Calculated properties

## Mo(CH3) adsorbed on Mo(321)
rev-vdW-DF2 results
remark: some starts fell apart, so it may be short-lived
shortest adsorbate-surface Mo-Mo bond length: 2.39 Å
minimum adsorbate–surface C–Mo distance: 2.33 Å
length of the Mo–C bond in the adsorbed state: 2.47 Å
r_max(C–H), adsorbate-internal bonds: 1.13 Å

## MoN adsorbed on the Mo/N-terminated (001) surface of β-Mo2N
rev-vdW-DF2 results
shortest adsorbate-surface Mo-Mo bond length: 2.43 Å
minimum adsorbate–surface N–Mo distance: 2.08 Å
length of the Mo–N bond in the adsorbed state: 1.82 Å